crystal  case  theory  average QTAIM atomic charge of Bi [e]  average QTAIM atomic charge of Zr [e]  average QTAIM atomic charge of O [e]
Pca2₁ ZrO2 with 6.25% Bi on cation sites, compensated by vacancies on 1.56% of O sites  zero stress, one Zr30Bi2O63 special quasirandom structure (SQS)  r²SCAN+rVV10  1.99  2.69  -1.34